We ran DD-RSH-CAM on a tantalum-on-boron substitution in h-BN [P6_3/mmc] and found that its nearest-neighbour Ta–N distance, charge state -1 is 1.97 Å, its Δr(Ta) from the lattice site, q = -1 is 1.27 Å, its nearest-neighbour Ta–N distance, charge state -2 is 2.01 Å and its Δr(Ta) from the lattice site, q = -2 is 1.38 Å.

When a tantalum interstitial in alpha-GaN is calculated with DFT-HSE06 (remark: the guest may have taken a host atom's site), the nearest-neighbour Ta–N distance, charge state +3 is 1.97 Å and the nearest-neighbour Ta–N distance, charge state +2 is 1.98 Å.

When a tantalum-on-silicon substitution in β-Si3N4 is calculated with DFT-r2SCAN (remark: this charge state isn't settled), the nearest-neighbour Ta–N distance, charge state -4 is 1.83 Å and the Δr(Ta) from the lattice site, q = -4 is 0.76 Å.

When a tantalum-on-aluminum substitution in InAl7N8 (indium aluminum nitride) [Cm] (an ordered alloy, on the 4b site with 4 N neighbours at a mean 1.90 Å) is calculated with DD-RSH-CAM, the nearest-neighbour Ta–N distance, charge state +2 is 1.93 Å, the Δr(Ta) from the lattice site, q = +2 is 0.05 Å, the nearest-neighbour Ta–N distance, charge state +1 is 1.96 Å, the Δr(Ta) from the lattice site, q = +1 is 0.18 Å, the nearest-neighbour Ta–N distance, charge state 0 is 2.05 Å and the Δr(Ta) from the lattice site, q = 0 is 0.24 Å.

When a tantalum-on-yttrium substitution in YAl3N4 (yttrium aluminum nitride) [Cm] (an ordered alloy) is calculated with DD-RSH-CAM, the nearest-neighbour Ta–N distance, charge state +2 is 1.90 Å, the Δr(Ta) from the lattice site, q = +2 is 0.03 Å, the nearest-neighbour Ta–N distance, charge state +1 is 1.94 Å, the Δr(Ta) from the lattice site, q = +1 is 0.17 Å, the nearest-neighbour Ta–N distance, charge state 0 is 1.94 Å and the Δr(Ta) from the lattice site, q = 0 is 0.27 Å.

When a tantalum-on-scandium substitution in ScAl7N8 (scandium aluminum nitride) [Cm] (an ordered alloy) is calculated with DD-RSH-CAM, the nearest-neighbour Ta–N distance, charge state -1 is 1.93 Å and the Δr(Ta) from the lattice site, q = -1 is 0.30 Å.

When a tantalum interstitial in wurtzite AlN [P6_3mc] is calculated with DFT-r2SCAN, the nearest-neighbour Ta–N distance, charge state +5 is 1.96 Å, the nearest-neighbour Ta–N distance, charge state +3 is 2.08 Å, the nearest-neighbour Ta–N distance, charge state 0 is 2.27 Å and the nearest-neighbour Ta–N distance, charge state -1 is 2.01 Å.